At the PBEsol level, the surface step with line direction [11̄2] on the (110) plane of Rh (rhodium metal) [Fm3̄m] (unreconstructed, one layer high, from the vicinal (11 9 -1) surface with terraces 10.9 Å wide) (remark: rough, as it depends on the slab's thickness; such dipoles came out smaller than the few measured ones) shows a dipole moment per step-edge period μ_step (positive for a work function decrease) of -0.009 D. At the RPBE on rescaled PBEsol geometries level, the close-packed A-type step (square microfacet) on the Ti-terminated (111) surface of TiN (titanium mononitride) [Fm3̄m] (unreconstructed, one layer high, from the vicinal (223) surface with terraces 12.0 Å wide, lowest-energy edge termination in PBEsol at midway chemical potentials, whose least coordinated atom is N with 3 neighbours, with 1.3 more N atoms per period than the crystal and its terraces would have) (remark: such dipoles came out smaller than the few measured ones) shows a dipole moment per step-edge period μ_step (positive for a work function decrease) of 0.333 D.